At the HISS level, the Fe_i defect in baddeleyite-type hafnium oxide (net spin moment: 3 μB for charge +1, 2 μB for charge 0) (remark: the host also self-traps holes; such values missed their lab check) shows a vertical emission energy if radiative (hole capture at charge 0) of 4.23 eV.

According to DD-r²SCAN, the O_i-In_Si complex in diamond cubic silicon (space group Fd-3m) (net spin moment: 0 μB for charge +1, 1 μB for charge 0) (remark: such values missed their lab check) has a vertical emission energy if radiative (electron capture at charge +1) of 0.80 eV and a vertical photoionization energy (hole release from charge +1) of 0.35 eV.

At the DD-r²SCAN level, the Mg_Ti defect in anatase titanium dioxide (net spin moment: 2 μB for charge +2, 1 μB for charge +1) (remark: the same atoms are lower as another defect; such values missed their lab check) shows a vertical emission energy if radiative (electron capture at charge +2) of 1.72 eV.

At the HSE level, the C_O defect in hexagonal lanthanum oxide (space group P-3m1) (overall spin moment 1 μB when the defect charge is +5, 0 μB when it is +4, metastable arrangement when it is +4) (remark: one charge is never the lowest (negative U); an unsure charge correction; such energies were too low in their lab check) shows a vertical emission energy if radiative (electron capture at charge +5) of 1.29 eV and a vertical photoionization energy (electron release from charge +4) of 4.41 eV.

At the HISS level, C on O's site in MgO (space group Fm-3m) (net spin 1 μB at charge +3 and 2 μB at charge +2, in a metastable form at charge +2) (remark: it has rearranged away from the named sites; one charge is never the lowest (negative U); such values missed their lab check) shows a vertical emission energy if radiative (electron capture at charge +3) of 1.36 eV, a vertical photoionization energy (electron release from charge +2) of 4.78 eV, a vertical emission energy if radiative (hole capture at charge +2) of 3.03 eV and a vertical photoionization energy (hole release from charge +3) of 6.45 eV.

At the r²SCAN level, the Mo_Al defect in alpha-alumina (space group R-3c) (net spin moment: 1 μB for charge +2, 2 μB for charge +1) (remark: such energies were too low in their lab check) shows a vertical emission energy if radiative (electron capture at charge +2) of 4.37 eV, a vertical photoionization energy (electron release from charge +1) of 6.59 eV, a vertical emission energy if radiative (hole capture at charge +1) of 0.57 eV and a vertical photoionization energy (hole release from charge +2) of 2.78 eV.

At the DD-r²SCAN level, the Ti_Si-Mg_Si complex in beta-silicon nitride (net spin moment: 1 μB for charge -1, 0 μB for charge -2) (remark: such values missed their lab check) shows a vertical emission energy if radiative (electron capture at charge -1) of 4.03 eV, a vertical photoionization energy (electron release from charge -2) of 5.92 eV, a vertical emission energy if radiative (hole capture at charge -2) of 1.03 eV and a vertical photoionization energy (hole release from charge -1) of 2.92 eV.

According to DD-r²SCAN, Al on Ga's site next to Be on Ga's site in wurtzite GaN (space group P63mc) (net spin 1 μB at charge 0 and 0 μB at charge -1) (remark: such values missed their lab check) has a vertical emission energy if radiative (electron capture at charge 0) of 1.73 eV and a vertical photoionization energy (hole release from charge 0) of 1.96 eV.

At the DD-r²SCAN level, the Ni_Y defect in bixbyite yttrium oxide (6-fold O-coordinated Y site, mean distance 2.28 Å, total magnetic moment 1 μB for q = 0 and 2 μB for q = -1) (remark: the host also self-traps holes; such values missed their lab check) shows a vertical emission energy if radiative (hole capture at charge -1) of 0.66 eV and a vertical photoionization energy (hole release from charge 0) of 3.07 eV.

According to HSE, the F_i-Si_Ga complex in IGZO (space group P2/m) (cation-ordered cell, M = 1 μB at charge +1, M = 0 μB at charge 0, metastable structure in charge state 0) (remark: the same atoms are lower as another defect; such energies were too low in their lab check) has a vertical emission energy if radiative (electron capture at charge +1) of 0.35 eV and a vertical photoionization energy (hole release from charge +1) of 2.67 eV.

At the HSE level, the Vac_O-C_Si complex in quartz (silica) (space group P3221) (overall spin moment 0 μB when the defect charge is 0, 1 μB when it is -1, metastable arrangement when it is 0) (remark: it has rearranged away from the named sites; such energies were too low in their lab check) shows a vertical emission energy if radiative (electron capture at charge 0) of 0.95 eV, a vertical photoionization energy (electron release from charge -1) of 4.20 eV, a vertical emission energy if radiative (hole capture at charge -1) of 3.62 eV and a vertical photoionization energy (hole release from charge 0) of 6.87 eV.

At the HSE level, interstitial Mo in zinc-blende GaAs (space group F-43m) (net spin 2 μB at charge +2 and 1 μB at charge +1) (remark: such energies were too low in their lab check) shows a vertical emission energy if radiative (electron capture at charge +2) of 0.82 eV, a vertical photoionization energy (electron release from charge +1) of 1.13 eV, a vertical emission energy if radiative (hole capture at charge +1) of 0.22 eV and a vertical photoionization energy (hole release from charge +2) of 0.53 eV.

At the r²SCAN level, Tc on In's site in zinc-blende InP (space group F-43m) (net spin 2 μB at charge +2 and 1 μB at charge +1) (remark: one charge would lose its carrier to a band; such energies were too low in their lab check) shows a vertical emission energy if radiative (electron capture at charge +2) of 0.97 eV and a vertical photoionization energy (hole release from charge +2) of 0.06 eV.

According to HISS, the N_O defect in α-quartz germanium dioxide (net spin moment: 2 μB for charge +1, 1 μB for charge 0) (remark: the same atoms are lower as another defect; such values missed their lab check) has a vertical emission energy if radiative (electron capture at charge +1) of 2.96 eV, a vertical photoionization energy (electron release from charge 0) of 6.35 eV, a vertical emission energy if radiative (hole capture at charge 0) of 0.56 eV and a vertical photoionization energy (hole release from charge +1) of 3.95 eV.

At the DD-r²SCAN level, the As_Ga defect in CuAu-I ordered In0.5Ga0.5As (net spin moment: 0 μB for charge +2, 1 μB for charge +1) (remark: such values missed their lab check) shows a vertical emission energy if radiative (electron capture at charge +2) of 0.27 eV, a vertical photoionization energy (electron release from charge +1) of 0.61 eV and a vertical photoionization energy (hole release from charge +2) of 0.38 eV.

At the HISS level, the Mn_Zr defect in baddeleyite (zirconia) (net spin moment: 3 μB for charge 0, 4 μB for charge -1) (remark: such values missed their lab check) shows a vertical emission energy if radiative (electron capture at charge 0) of 2.57 eV and a vertical photoionization energy (electron release from charge -1) of 5.42 eV.

At the DD-r²SCAN level, the Cr_Al defect in wurtzite aluminum nitride (space group P63mc) (net spin moment: 4 μB for charge -1, 5 μB for charge -2) (remark: such values missed their lab check) shows a vertical emission energy if radiative (electron capture at charge -1) of 0.23 eV, a vertical photoionization energy (electron release from charge -2) of 1.76 eV, a vertical emission energy if radiative (hole capture at charge -2) of 4.89 eV and a vertical photoionization energy (hole release from charge -1) of 6.42 eV.

According to HSE, the Mg_In defect in bixbyite indium oxide (In site type: 6 × O at mean 2.19 Å, spin polarization 1 μB at q = 0 and 0 μB at q = -1, metastable minimum used for q = -1) (remark: the same atoms are lower as another defect; such energies were too low in their lab check) has a vertical emission energy if radiative (electron capture at charge 0) of 0.38 eV.

According to HSE, Cr on Al's site in rhombohedral LaAlO3 (space group R-3c) (net spin 1 μB at charge +2 and 2 μB at charge +1) (remark: such energies were too low in their lab check) has a vertical emission energy if radiative (electron capture at charge +2) of 4.14 eV and a vertical photoionization energy (hole release from charge +2) of 1.32 eV.

At the HSE level, the O_i defect in ordered Hf0.5Zr0.5O2 (space group Pc) (overall spin moment 0 μB when the defect charge is +2, 1 μB when it is +1, metastable arrangement when it is +1) (remark: one charge is never the lowest (negative U); such energies were too low in their lab check) shows a vertical emission energy if radiative (electron capture at charge +2) of 0.39 eV.

At the HSE level, Pb on Ga's site in β-Ga2O3 (space group C2/m) (on the Ga site with 6 O neighbours at a mean 2.00 Å, net spin 0 μB at charge +1 and 1 μB at charge 0) (remark: one charge is never the lowest (negative U); the host also self-traps holes; such energies were too low in their lab check) shows a vertical emission energy if radiative (hole capture at charge 0) of 2.17 eV.

According to DD-r²SCAN, the Pt_Si defect in 3C-silicon carbide (net spin moment: 1 μB for charge +1, 2 μB for charge 0) (remark: the spin is unsure; such values missed their lab check) has a vertical emission energy if radiative (electron capture at charge +1) of 0.97 eV, a vertical photoionization energy (electron release from charge 0) of 1.56 eV, a vertical emission energy if radiative (hole capture at charge 0) of 1.04 eV and a vertical photoionization energy (hole release from charge +1) of 1.63 eV.

At the HISS level, a vacancy of Si in ZrSiO4 (space group I41/amd) (net spin 1 μB at charge -3 and 0 μB at charge -4) (remark: one charge is never the lowest (negative U); such values missed their lab check) shows a vertical emission energy if radiative (electron capture at charge -3) of 2.07 eV, a vertical photoionization energy (electron release from charge -4) of 5.68 eV, a vertical emission energy if radiative (hole capture at charge -4) of 1.73 eV and a vertical photoionization energy (hole release from charge -3) of 5.35 eV.

At the DD-r²SCAN level, the Ga_i defect in zinc-blende gallium phosphide (space group F-43m) (net spin moment: 1 μB for charge 0, 0 μB for charge -1) (remark: one charge is never the lowest (negative U); such values missed their lab check) shows a vertical emission energy if radiative (electron capture at charge 0) of 0.35 eV, a vertical photoionization energy (electron release from charge -1) of 0.90 eV, a vertical emission energy if radiative (hole capture at charge -1) of 1.45 eV and a vertical photoionization energy (hole release from charge 0) of 2.00 eV.

According to r²SCAN, the Na_Ca defect in fluorite calcium fluoride (net spin moment: 1 μB for charge 0, 0 μB for charge -1) (remark: such energies were too low in their lab check) has a vertical emission energy if radiative (electron capture at charge 0) of 4.86 eV and a vertical photoionization energy (hole release from charge 0) of 3.17 eV.

According to r²SCAN, the Ag_Zn defect in zinc-blende ZnSe (net spin moment: 1 μB for charge 0, 0 μB for charge -1) (remark: such energies were too low in their lab check) has a vertical emission energy if radiative (electron capture at charge 0) of 1.48 eV, a vertical photoionization energy (electron release from charge -1) of 1.69 eV, a vertical emission energy if radiative (hole capture at charge -1) of 0.18 eV and a vertical photoionization energy (hole release from charge 0) of 0.40 eV.